- WMoCr [P4/nmm]: MACE-MPA-0 (machine-learned potential) (remark: without LO-TO splitting) highest phonon wavenumber at q = 0 (without LO–TO splitting) 277 cm-1